DFT results

When WPt2Al (space group P4/mmm) is calculated with LDA, the formation energy from the elements is -0.6 eV per atom. When Al1 As2 Ga2 N1 (space group I-4m2, no. 119) is calculated with PET-OMat-S (machine-learned potential), the elastic stiffness coefficient c44 is 55.06 GPa, the νH is 0.262, the Vickers hardness HV from an empirical formula is 6.990 GPa, the longitudinal acoustic velocity (polycrystalline average) is 5.472 km/s, the polycrystalline shear wave velocity is 3.108 km/s and the Debye temperature (elastic) is 385.0 K. When Au2 Rb2 Se4 Th1 (space group C2/m, no. 12) is calculated with mTASK, the me* is 0.61 m_e. We ran SevenNet-l3i5 (machine-learned potential) on O6 Ru2 Si1 (space group P-31m, no. 162) (remark: without LO-TO splitting) and found that its top zone-centre optical mode is 827 cm-1.